Computed values

Q: What does RPBE + defect scattering theory give for AuAl (P21/m) (cell with β = 92°) (remark: not checked against measurements; this defect holds the excess only above a site fraction of about 8e-03 at 400 °C)?
A: The residual resistivity per at.% of excess Au (dilute limit, with Au on Al's site as the compensating defect, at the 2e Al site whose nearest neighbor is Au at 2.61 Å) is 7.80 μΩ cm.